Calculated properties

With HSE, we obtain for the (Al_Ge–Si_Ge) defect complex in alpha-quartz GeO2 (#152) (charge +1, spin 1, about C1 symmetry, nucleus: Ge with 4 O at 1.71 to 1.86 Å, 1.86 Å from the atom with the most spin) (remark: the isotropic part lacks core polarization) a principal HFCC A(⁷³Ge), smallest in magnitude of 5.54 MHz, a germanium-73 hyperfine tensor eigenvalue with the middle absolute value of 5.81 MHz and a ⁷³Ge principal hyperfine coupling constant (largest in magnitude) of 6.22 MHz.